With rev-vdW-DF2, we obtain for PdAu3Sn (P3m1, trigonal) a calculated band-gap energy of 0.00 eV.
Calculations on ZnSc2O4 (Fd-3m, cubic) with MACE-MPA-0 (machine-learned potential) (remark: without LO-TO splitting) yield an ω_max(Γ) of 603 cm-1.